First-principles data

LDA gives the (010) surface of Ba2SrSi6 (C2/m) (6.0 Å film) a density of electronic states g(E) within roughly 0.2 eV on either side of the Fermi level of 0.554 states/eV per atom.
PBEsol predicts that the (11-20) face of CoCu (P-6m2, No. 187) (5.0 Å thick layer) has a density of electronic states g(E) within roughly 0.2 eV on either side of the Fermi level of 1.169 states/eV per atom, a spin polarization near the Fermi level of -66.10 % and a maximum local spin moment of 1.914 Bohr magnetons.
revPBE+D3(BJ) gives the (0 1 0) face of BaSr (Cmmm, No. 65) (6.7 Å thick layer) a density of electronic states g(E) within roughly 0.2 eV on either side of the Fermi level of 1.381 states/eV per atom.
LDA gives the (1 0 0) face of ThPd2Si2 (I4/mmm, No. 139) (10.4 Å thick layer) a density of electronic states g(E) within roughly 0.2 eV on either side of the Fermi level of 0.690 states/eV per atom.
PBEsol gives a (111) film of Zr3Al (about 8 Å thick, with Cd for the outermost Al) a density of electronic states g(E) within roughly 0.2 eV on either side of the Fermi level of 1.452 states/eV per atom.
LDA predicts that CoNi2Si6 (Immm, No. 71) has a density of electronic states g(E) within roughly 0.2 eV on either side of the Fermi level of 0.141 states/eV per atom.
PBEsol predicts that Ti3Nb2N5 (I4/mmm) has a density of electronic states g(E) within roughly 0.2 eV on either side of the Fermi level of 0.388 states/eV per atom.
WC gives Mn3Ir (P63/mmc, No. 194) a density of electronic states g(E) within roughly 0.2 eV on either side of the Fermi level of 1.100 states/eV per atom.
LDA predicts that W3GeSi5 (Fmm2) (remark: doubtful) has a density of electronic states g(E) within roughly 0.2 eV on either side of the Fermi level of 0.103 states/eV per atom.
PBE+D3(BJ) predicts that a nanosheet of TiSn2SSe5 (Cm, No. 8) (2-layer) has a density of electronic states g(E) within roughly 0.2 eV on either side of the Fermi level of 0.240 states/eV per atom.
PBE gives the (0001) face of C40 tantalum disilicide (6.6 Å thick layer) a density of electronic states g(E) within roughly 0.2 eV on either side of the Fermi level of 0.866 states/eV per atom.
LDA gives gamma-MoC (P-6m2) a density of electronic states g(E) within roughly 0.2 eV on either side of the Fermi level of 0.220 states/eV per atom and a mean Fermi velocity ⟨vF⟩ of 5.469 10⁵ m/s.